DFT results

[r2SCAN on r2SCAN+rVV10 geometries] bare Ru(0001), I atom (bonded to 3 Ru of the surface; one of 4 alike) of reacted SiI4 (split into Si (on Ru) and 4 × I (on Ru)), coverage 0.99 per nm² (remark: other products may be lower): ground-state q_Bader(I) = -0.19 e, Bader charge of I with the core hole (hole charge included) = 0.06 e, adsorbate's uptake of Bader electrons in response to core ionisation (overstates the charge transfer) = 0.82, spread of initial-state I 3d5/2 binding-energy shifts over like sites (maximum minus minimum) = 0.19 eV
[r2SCAN on r2SCAN+rVV10 geometries] pristine p(2×2)-reconstructed Si(100) with buckled dimers, I atom (bonded to Si; one of 3 alike) of intact adsorbed SiI4, coverage 0.85 × 10¹⁴ cm⁻² (remark: at best metastable, as a reacted form is lower): ground-state q_Bader(I) = -0.45 e